* single Na atom on free-standing graphene with a V_C monovacancy, 2% biaxial tensile strain: r²SCAN+rVV10 (remark: this method missed its lab check) energy relative to an adatom on the pristine sheet (at its deepest site) -1.14 eV
* system of one Se atom and an unsupported 1H-WS2 monolayer with one vacant S site in its upper face: RPBE-D3(0) on r²SCAN+rVV10 geometries (remark: r2SCAN+rVV10 missed the one such barrier measured; bonds of the sheet break open; the guest pulls one of the sheet's atoms from its place; partly strain, at r2SCAN+rVV10's lattice constant) energy relative to an adatom on the pristine sheet (at the transition state for passing through) 4.50 eV
* one S atom on unsupported defective graphene (single C vacancy): HSE06-D3(BJ) on r²SCAN+rVV10 geometries (remark: r2SCAN+rVV10 missed the one such barrier measured; partly strain, at r2SCAN+rVV10's lattice constant) energy relative to an adatom on the pristine sheet (at the transition state for passing through) -4.53 eV
* single In atom on freestanding 1H-WSe2 monolayer with an Se divacancy formed by removing the top and bottom Se atoms of one column: rev-vdW-DF2 on r²SCAN+rVV10 geometries (remark: the same calculation in r2SCAN+rVV10 missed its lab check) energy relative to an adatom on the pristine sheet (at its deepest site) -1.15 eV